First-principles data

(110)-oriented AsCdPSn surface (space group I2$_{1}$2$_{1}$2$_{1}$), top layer CdSnP$_{2}$, then CdSnAs$_{2}$, from the bulk band edges; HSE06 hybrid DFT; ionization energy: 5.37 eV
(0001)-oriented Ba$_{3}$O$_{9}$Ta$_{2}$V surface (space group P$\bar{3}$m1), top layer a half layer of V, then Ba; r2SCAN+U; empty surface states below conduction bottom: 0.52 eV; tensile surface stress averaged over directions: -1.0 N/m
(11$\bar{2}$0)-oriented Pd$_{4}$Y$_{3}$ surface (space group R$\bar{3}$), top layer a half layer of Pd, then Y; r2SCAN meta-GGA; surface energy: 1.29 J/m2
(331)-oriented fluorite zirconium(IV) oxide surface, top layer O, then Zr; r2SCAN meta-GGA; outer atoms move out from slab middle (O): 0.01 Å
orthorhombic monostrontium ruthenate, V$_{\mathrm{O}}$ migration, path: the easiest that leads in all three directions; r2SCAN on a learned potential's paths; migration barrier in all three directions: 1.82 eV
MoS$_{1.778}$Se$_{0.222}$ (space group P6$_{3}$/mmc), randomly substituted solid solution; r2SCAN+rVV10; mixing energy: 0.9 meV/atom; interaction parameter: 0.013 eV per shared site; density: 5.13 g/cm³; volume above Vegard's law: 0.2 %
PaRbS$_{3}$ (space group Pm$\bar{3}$m), Cl atom occupying a S lattice site; r2SCAN+rVV10 with HSE06 band edges; emission width at 300 K (hole capture at charge 0): 0.30 eV
Fe$_{0.125}$Ge$_{0.875}$Se$_{2}$ (space group I$\bar{4}$2d), randomly substituted solid solution; r2SCAN+rVV10; mean sizes of spin moments in atomic spheres (Fe): 3.10 μB
B$_{2}$BaO$_{13}$S$_{3}$ (space group Pnma), neutral S vacancy, 8d site (0.15, 0.56, 0.06), S-rich conditions; r2SCAN meta-GGA; change of net moment: 0.0 μB
(101)-oriented calcium ferrite-type CaAl$_{2}$O$_{4}$ surface, top layer O (out of AlO), then a half layer of O, Al (out of AlO) and Ca, from the bulk band edges; HSE06 hybrid DFT; electron affinity: 1.77 eV
La2SiO4Se (space group Pbcm), F on Se's site, in the growth that favours it most; r2SCAN with HSE06 band edges (remark: further charges may be stable); formation energy with Fermi level in mid gap: 0.47 eV
(201)-oriented Ni$_{3}$O$_{4}$ surface (space group Cmmm), top layer O, then Ni$_{3}$O$_{2}$; r2SCAN+U; surface energy: 1.23 J/m2
SmFe3(BO3)4 (space group R32), (01-12) surface, ending in half a plane of O over FeB, half a plane of O and O, from the bulk band edges; r2SCAN+U (remark: 4f levels left out); electron affinity: 4.12 eV
CuAu-type As$_{2}$GaIn, defect pair of the H interstitial and a Te atom occupying an As lattice site, ordered alloy structure; r2SCAN meta-GGA (remark: the host may rearrange around Te_As–H_i(0)); transition level above valence band (+2/0): 0.08 eV
Al$_{3}$N$_{4}$Ti (space group Pm$\bar{3}$m), isolated Cr solute atom; r2SCAN meta-GGA (remark: it replaces Al); heat of solution at saturation: -1.08 eV; change of volume: 0.9 Å³ per solute atom; solute moment: 1.8 μB
kesterite-type copper magnesium tin selenide, Al atom occupying a Mg lattice site; r2SCAN with HSE06 band edges; transition level above valence band (+1/0): 0.96 eV; transition level below conduction band (+1/0): 0.01 eV
monoclinic hafnium(IV) oxide, defect pair of a Sn atom occupying a Hf lattice site and a S atom occupying an O lattice site; HSE06 hybrid DFT (remark: a level of S_O–Sn_Hf may be missing); transition level above valence band (+4/+2): 1.57 eV; transition level below conduction band (+4/+2): 4.12 eV; transition level above valence band (+2/0): 1.79 eV; transition level below conduction band (+2/0): 3.89 eV; transition level above valence band (0/-2): 4.59 eV; transition level below conduction band (0/-2): 1.10 eV
C$_{3}$KN$_{3}$O$_{4}$ (space group C2/m), S atom occupying an O lattice site, 8j site at (0.19, 0.25, 0.69), in equilibrium with the host's decomposition products; r2SCAN with HSE06 band edges (remark: further charges may be stable); formation energy with Fermi level at valence band top (charge 0): 0.37 eV; formation energy with Fermi level at valence band top (charge -1): 2.13 eV
black P (space group Cmce), As on P's site, in the growth that favours it most; r2SCAN+rVV10 with HSE06 band edges; formation energy with Fermi level at valence band top (charge 0): 0.10 eV
LaPtGa (space group Pnma), neutral Ga vacancy, Ga-rich; r2SCAN meta-GGA; defect formation energy: 1.57 eV
(10$\bar{1}$0)-oriented Al$_{2}$NTi$_{6}$ surface (space group P$\bar{3}$m1), top layer TiAl, then 2 Ti; r2SCAN meta-GGA; outer atoms move out from slab middle (Al): -0.01 Å; outer atoms move out from slab middle (Ti): 0.01 Å
(111)-oriented MgO$_{3}$V surface (space group Cmcm), top layer O, then O and MgV, from the bulk band edges; r2SCAN+U; electron affinity: 2.58 eV
Nb2Ru3Ge2 (space group R3m), (10-14) surface, ending in half a plane of Ru over NbGe; r2SCAN meta-GGA; mean surface energy: 2.55 J/m²; mean tensile surface stress averaged over directions: 2.8 N/m
Ba$_{4}$S$_{3}$Se (space group Cmmm), Se vacancy, under the most favorable growth conditions for the defect; r2SCAN+rVV10 with HSE06 band edges (remark: further charges may be stable); formation energy with Fermi level at valence band top (charge +2): -4.33 eV; formation energy with Fermi level at valence band top (charge +1): -2.73 eV; formation energy with Fermi level at valence band top (charge 0): 0.18 eV
AsAuGe (space group C2), O atom occupying an As lattice site, under the most favorable growth conditions for the defect; r2SCAN with HSE06 band edges; formation energy with Fermi level in mid gap: 2.12 eV
arsenopyrite-type RuSbTe (space group P21/c), F on Te's site; r2SCAN with HSE06 band edges (remark: further charges may be stable); zero phonon line (electron capture at charge +1): 0.54 eV; relaxation energy (electron capture at charge +1): 0.28 eV; mean phonon energy (electron capture at charge +1): 22 meV; classical barrier to nonradiative capture (electron capture at charge +1): 0.06 eV
PZT 40/60 (Pb$_{5}$Zr$_{2}$Ti$_{3}$O$_{15}$) (space group Pmm2), (010)-oriented surface, top layer a half layer of PbO, then ZrO$_{2}$, PbO and TiO$_{2}$; r2SCAN meta-GGA; surface energy: 0.87 J/m2
Mg2GeSe4 (space group Pnma), interstitial Ge; r2SCAN with HSE06 band edges (remark: further charges may be stable); zero phonon line (hole capture at charge 0): 1.55 eV; relaxation energy (hole capture at charge 0): 0.91 eV; emission peak if radiative (hole capture at charge 0): 0.63 eV; emission width at 300 K (hole capture at charge 0): 0.52 eV
vanadium(II) sulfide (VS) (space group P6$_{3}$/mmc), (11$\bar{2}$0)-oriented surface, top layer S, then V; r2SCAN meta-GGA; surface energy: 1.31 J/m2
B$_{2}$BaF$_{2}$O$_{6}$Zn$_{3}$ (space group P$\bar{3}$), neutral B vacancy, boron chemical potential at its upper limit; r2SCAN meta-GGA; defect formation energy: 9.82 eV
(01$\bar{1}$2)-oriented LaO$_{12}$Sb$_{5}$ surface (space group R$\bar{3}$m), top layer 2 O, then LaSb, from the bulk band edges; HSE06 hybrid DFT; ionization energy: 7.45 eV
HI$_{2}$Lu (space group P6$_{3}$/mmc); r2SCAN+rVV10; layer ionisation energy: 6.14 eV; layer electron affinity: 2.36 eV; layer thickness between outermost nuclei: 4.16 Å; layer strain when freed: 0.0 %; layer spacing in the crystal: 7.69 Å; shortest contact between layers: 4.19 Å